DFT results

DFT (LDA) gives the (110) surface of YZrZn2 (Fm-3m) (9.6 Å film) (remark: doubtful: it includes the strain energy of another functional's geometry) a surface energy σ of 1.49 J/m2.